First-principles data

- SrPdO3 (space group Pnma), start: r²SCAN, carriers: electrons: G0W0 from r2SCAN me* (G0W0, lightest direction) 1.15 m_0, largest principal electron effective mass (G₀W₀) 1.70 m_0
- CdGe2Se (space group Pmn21, orthorhombic), start: r²SCAN, carriers: electrons: G0W0 from r2SCAN me* (G0W0, lightest direction) 0.05 m_0, largest principal electron effective mass (G₀W₀) 0.07 m_0, assured electron DOS mass mde from one-shot GW 0.06 m_0, Nv*K* (electrons, G_0W_0) 0.9, assured n-type complexity factor calculated with G0W0 0.9
- BaCeN2 (space group R-3m, rhombohedral), start: r²SCAN, carriers: electrons: G0W0 from r2SCAN me* (G0W0, lightest direction) 0.27 m_0, largest principal electron effective mass (G₀W₀) 0.32 m_0, assured electron DOS mass mde from one-shot GW 0.68 m_0, Nv*K* (electrons, G_0W_0) 3.7, assured n-type complexity factor calculated with G0W0 3.7
- LaTa3O9 (space group Pmmm, orthorhombic), start: r²SCAN, carriers: electrons: G0W0 from r2SCAN me* (G0W0, lightest direction) 0.47 m_0, largest principal electron effective mass (G₀W₀) 2.88 m_0, assured electron DOS mass mde from one-shot GW 1.27 m_0, Nv*K* (electrons, G_0W_0) 2.1, assured n-type complexity factor calculated with G0W0 2.1
- Al4As2S3 (space group Cmc21, orthorhombic), start: r²SCAN, carriers: electrons: G0W0 from r2SCAN me* (G0W0, lightest direction) 0.29 m_0, largest principal electron effective mass (G₀W₀) 1.37 m_0, assured electron DOS mass mde from one-shot GW 1.19 m_0, Nv*K* (electrons, G_0W_0) 7.5, assured n-type complexity factor calculated with G0W0 3.3
- AgHg2AlTe4 (space group I-42m, tetragonal), start: r²SCAN, carriers: electrons: G0W0 from r2SCAN me* (G0W0, lightest direction) 0.07 m_0, largest principal electron effective mass (G₀W₀) 0.08 m_0, assured electron DOS mass mde from one-shot GW 0.07 m_0, Nv*K* (electrons, G_0W_0) 0.9, assured n-type complexity factor calculated with G0W0 0.9
- Mg3InAsSe3 (space group R3m, rhombohedral), start: r²SCAN, carriers: electrons: G0W0 from r2SCAN me* (G0W0, lightest direction) 0.11 m_0, largest principal electron effective mass (G₀W₀) 0.23 m_0, assured electron DOS mass mde from one-shot GW 0.14 m_0, Nv*K* (electrons, G_0W_0) 1, assured n-type complexity factor calculated with G0W0 1
- SrGe2O5 (space group P-1, triclinic), start: r²SCAN, carriers: electrons: G0W0 from r2SCAN me* (G0W0, lightest direction) 0.32 m_0, largest principal electron effective mass (G₀W₀) 0.37 m_0, assured electron DOS mass mde from one-shot GW 0.34 m_0, Nv*K* (electrons, G_0W_0) 1, assured n-type complexity factor calculated with G0W0 1